When Sr2CuUO6 (P2/m) is calculated with r2SCAN+U, the volume is 13.7 Å³/atom.

When Na2V2OSe2 (I4/mmm) is calculated with r2SCAN+rVV10, the volume is 17.4 Å³/atom.